The reaction Ni* + 2 Cl* + 2 NH3(g) → Ni vacancy + Ni(NH2)2(g) + 2 HCl(g) at a top Ni atom (originally bonded to 5 Cl) on NiCl2 surface with (10-14) orientation (1.44 nm² cell) was studied in RPBE//r²SCAN+rVV10 (remark: r2SCAN+rVV10 missed its lab check on which materials etch; another spin state is close in energy; its electronic state is in doubt), where its overall reaction energy per atom removed equals 3.25 eV. Within LC-ωPBE-D3(BJ)/SMD//B3LYP-D4, scission of the silicon–oxygen bond of Si(OH)3-OB(OH)2, a cluster model of borosilicate glass, by a pair of HF molecules in water (3 further explicit waters, etchant at 1 mol/L, its parts already together, associative path) (remark: this method missed its lab check) is found to have a Gibbs energy barrier at 25 °C (largest rise from the reactants or any minimum reached first) of 59.4 kJ/mol and a log10 of the Eyring rate per bond in s⁻¹ (25 °C, 1 mol/L of preassociated etchant) of 2.4.